Simulation summary

formula	symmetry	system	functional	remark	energy of formation [eV]
tetragonal NiPt$_{4}$Co$_{3}$	I4/mmm, tetragonal	neutral nickel antisite on the cobalt site (Ni$_{\mathrm{Co}}$) (next to 4 Ni and 8 Pt), supercell size: 32 atoms, reference: pure elements	r2SCAN	-	0.05
Nb13Au3	Pmmm	neutral Au-on-Nb antisite (site 3 of 6), 32-atom cell, Nb-rich	PET-OMat-S (machine-learned potential)	-	0.56
monoclinic Zn$_{5}$CdO$_{6}$	Cm, monoclinic	neutral oxygen vacancy (V$_{\mathrm{O}}$) (site 6 of 6), supercell size: 24 atoms, reference: pure elements	r²SCAN+rVV10	-	4.41
orthorhombic Al$_{2}$CoRu	Pmm2, orthorhombic	neutral interstitial carbon atom (C$_{\mathrm{i}}$), supercell size: 24 atoms, reference: pure elements	SevenNet-l3i5 (machine-learned potential)	-	2.11
cubic SnSc$_{3}$O	Pm$\bar{3}$m, cubic	neutral tin vacancy (V$_{\mathrm{Sn}}$), supercell size: 35 atoms, reference: pure elements	LDA	doubtful: it includes the strain energy of another functional's geometry	3.26
orthorhombic SnLa$_{5}$Ge$_{2}$	Fmmm, orthorhombic	neutral lanthanum vacancy (V$_{\mathrm{La}}$) (14-fold site), supercell size: 32 atoms, reference: pure elements	r2SCAN	-	1.26
β-NaN$_{3}$	-	neutral interstitial oxygen atom (O$_{\mathrm{i}}$), 32-atom host supercell, N-rich regime	PBEsol	-	0.44
GaBP2	Pm	neutral Ga-on-B antisite (site 1 of 3), 24-atom cell, from the pure elements	PBEsol	-	-0.51
cubic AuPtTi$_{6}$	Pm$\bar{3}$, cubic	neutral titanium antisite on the gold site (Ti$_{\mathrm{Au}}$), supercell size: 32 atoms, reference: pure elements	r2SCAN	-	2.33
tetragonal InTiHf$_{2}$N	P4/mmm, tetragonal	neutral nitrogen vacancy (V$_{\mathrm{N}}$), supercell size: 30 atoms, reference: pure elements	PBEsol	-	3.85
orthorhombic Mo$_{2}$Nb$_{2}$TaSi$_{10}$	Fmmm, orthorhombic	neutral niobium vacancy (V$_{\mathrm{Nb}}$), supercell size: 45 atoms, reference: pure elements	r²SCAN+rVV10	-	4.67
trigonal VCrCsCl$_{6}$	P312, trigonal	neutral chlorine vacancy (Vac$_{\mathrm{Cl}}$), supercell size: 27 atoms, reference: pure elements	r²SCAN+rVV10	-	3.13
InGa4AlP6	Pmm2	neutral Ga vacancy (site 2 of 4), 24-atom cell, from the pure elements	r²SCAN+rVV10	-	4.85
tetragonal HgCd$_{2}$Te$_{3}$	P$\bar{4}$m2, tetragonal	neutral tellurium vacancy (V$_{\mathrm{Te}}$) (site 2 of 3), supercell size: 24 atoms, reference: pure elements	HSE06	doubtful: it includes the strain energy of another functional's geometry	1.76
tetragonal Sn$_{3}$Zn$_{4}$AuSr$_{2}$	P$\bar{4}$m2, tetragonal	neutral zinc vacancy (V$_{\mathrm{Zn}}$) (site 3 of 3), supercell size: 30 atoms, reference: pure elements	PBEsol	-	0.44
rhombohedral Ga$_{3}$Co$_{3}$Ge	R$\bar{3}$m, rhombohedral	neutral cobalt antisite on the gallium site (Co$_{\mathrm{Ga}}$), supercell size: 28 atoms, reference: pure elements	r2SCAN	-	0.48
ZnGa2SSe3	P1	neutral Se vacancy (site 2 of 3), 35-atom cell, from the pure elements	r2SCAN	-	2.79
Ag4Br3I	I-42m	neutral Br vacancy (site 1 of 2), 32-atom cell, from the pure elements	r²SCAN+D3(BJ)	doubtful: it includes the strain energy of another functional's geometry	2.99
tetragonal Al$_{6}$Cu$_{2}$IrRu$_{3}$	P4mm, tetragonal	neutral ruthenium antisite on the aluminum site (Ru$_{\mathrm{Al}}$) (site 4 of 6), supercell size: 48 atoms, reference: pure elements	r2SCAN	-	2.25
TiTa2NbC4	P4/mmm	neutral Ta-on-Nb antisite, 32-atom cell, from the pure elements	r2SCAN	-	-0.12
tetragonal Co$_{8}$Nb$_{2}$TaTi	P$\bar{4}$m2, tetragonal	neutral tantalum antisite on the niobium site (Ta$_{\mathrm{Nb}}$), supercell size: 24 atoms, reference: pure elements	r²SCAN+rVV10	doubtful: it includes the strain energy of another functional's geometry	-0.12
HfGe3Si2N8	R3m	neutral Si vacancy (6-fold site), 28-atom cell, from the pure elements	PBEsol	doubtful	9.79
hexagonal VTaSi	P$\bar{6}$2m, hexagonal	neutral vanadium antisite on the silicon site (9-fold site), supercell size: 27 atoms, reference: pure elements	PBEsol	-	2.45
Fischer's salt (CoK$_{3}$N$_{6}$O$_{12}$)	-	neutral potassium vacancy (V$_{\mathrm{K}}$) (site 1 of 2), supercell size: 44 atoms, reference: pure elements	r2SCAN	-	5.59
tetragonal MoW$_{8}$	I4/mmm, tetragonal	neutral molybdenum antisite on the tungsten site (Mo$_{\mathrm{W}}$) (next to 2 Mo and 6 W), 27-atom host supercell, W-rich regime	PET-OMAD-S (machine-learned potential)	-	0.01
tetragonal In$_{7}$Ir$_{2}$Ca	I4/mmm, tetragonal	neutral iridium vacancy (V$_{\mathrm{Ir}}$), supercell size: 30 atoms, reference: pure elements	optB88-vdW	doubtful: it includes the strain energy of another functional's geometry	0.30
trigonal InTi$_{3}$S$_{6}$	P$\bar{3}$m1, trigonal	neutral titanium vacancy (V$_{\mathrm{Ti}}$) (site 2 of 2), supercell size: 30 atoms, reference: pure elements	MS-PBEl	doubtful: it includes the strain energy of another functional's geometry	3.32
trigonal YCaNaF$_{6}$	P3, trigonal	neutral interstitial hydrogen atom (H$_{\mathrm{i}}$), supercell size: 27 atoms, reference: pure elements	r2SCAN	doubtful: it includes the strain energy of another functional's geometry	2.81
tetragonal Mo$_{2}$V	I4/mmm, tetragonal	neutral interstitial hydrogen atom (H$_{\mathrm{i}}$), 27-atom host supercell, Mo-rich regime	HSE06	doubtful: it includes the strain energy of another functional's geometry	-0.07
monoclinic Ga$_{2}$In$_{3}$As$_{4}$Sb	Cm, monoclinic	neutral arsenic vacancy (V$_{\mathrm{As}}$) (site 3 of 4), supercell size: 30 atoms, reference: pure elements	r2SCAN	-	2.93
Ca5Ag	C2/m	neutral Ca vacancy (12-fold site), 36-atom cell, Ca-rich	r2SCAN	-	1.10
ScTe3	-	neutral Te vacancy (6-fold site) in a sheet, 32-atom cell, Sc-rich	PBEsol	doubtful	-0.68